First-principles data

Within r²SCAN+rVV10, AuSn₆Se₃S₂ in C2/m is found to have a states at Fermi level with spin-orbit coupling of 0.29 per eV per atom.
Ti3Nb3Au2 in R32 was studied in r2SCAN meta-GGA, where its states at Fermi level with spin-orbit coupling equals 0.54 per eV per atom.